Calculated properties

Formula & Theory & Remark & Result \\
\hline
gas-phase ligand scrambling SiH$_2$(CH$_3$)$_2$ + SiH$_4$ → 2 SiH$_3$CH$_3$ & r2SCAN-D4//ωB97X-D3(BJ) & not checked against measurements & reaction enthalpy at 298 K 2.4 kJ/mol \\
homogeneous gas-phase protolytic reaction between YCl$_3$ and HI producing YCl$_2$I and HCl & r2SCAN-D4//ωB97X-D3(BJ) & the same calculation in ωB97M-V missed its lab check on transition metals' reaction enthalpies & reaction enthalpy at 298 K 9.3 kJ/mol \\
gas-phase ligand exchange Pt(CH3)3Cp + Al(CH3)3 → Pt(CH3)4 + Al(CH3)2Cp & r2SCAN-D4//ωB97X-D3(BJ) & not checked against measurements & reaction enthalpy at 298 K 114.3 kJ/mol \\
the gas-phase protolysis TiFI3 + HI → TiI4 + HF & CCSD(T)//ωB97X-D3(BJ) & the same calculation in ωB97M-V missed its lab check on transition metals' reaction enthalpies & reaction enthalpy at 298 K 11.7 kJ/mol \\
the gas-phase insertion Ru(CH3)Cp(CO)2 + SiF2 → Ru(SiF2CH3)Cp(CO)2 & ωB97M-V//ωB97X-D3(BJ) & this method missed its lab check on transition metals' reaction enthalpies & reaction enthalpy at 298 K -285.3 kJ/mol; Gibbs energy of reaction at 100 °C and 1 bar -217.4 kJ/mol; Gibbs energy of reaction at 200 °C and 1 bar -198.6 kJ/mol; Gibbs energy of reaction at 300 °C and 1 bar -179.9 kJ/mol; Gibbs energy of reaction at 400 °C and 1 bar -161.3 kJ/mol \\
gas-phase addition Mo((CH3)3CN)2Cl2 + H2O → Mo((CH3)3CNH)((CH3)3CN)(OH)Cl2 & PBE0-D3(BJ)//ωB97X-D3(BJ) & not checked against measurements & reaction enthalpy at 298 K -40.7 kJ/mol \\
gas-phase oxidative addition NbCp(CO)3 + Si2H6 → Nb(SiH3)2Cp(CO)3 & PBE0-D3(BJ)//ωB97X-D3(BJ) & the same calculation in ωB97M-V missed its lab check on transition metals' reaction enthalpies & reaction enthalpy at 298 K -136.0 kJ/mol \\
gas-phase ligand exchange Rh(EtCp)(CO)2 + AlH3 → RhH(CO)2 + AlH2(EtCp) & ωB97M-V//ωB97X-D3(BJ) & not checked against measurements & reaction enthalpy at 298 K 86.1 kJ/mol; Gibbs energy of reaction at 100 °C and 1 bar 67.6 kJ/mol; Gibbs energy of reaction at 200 °C and 1 bar 62.2 kJ/mol; Gibbs energy of reaction at 300 °C and 1 bar 56.6 kJ/mol; Gibbs energy of reaction at 400 °C and 1 bar 51.0 kJ/mol \\